## thallium copper carbonate [No. 14]
r2SCAN meta-GGA results
magnetic moment per atom: 0.0 Bohr magnetons per atom

## Rb3Ce2MgS6 [C2/m]
r2SCAN+rVV10 results
magnetic moment per atom: 0.1 Bohr magnetons per atom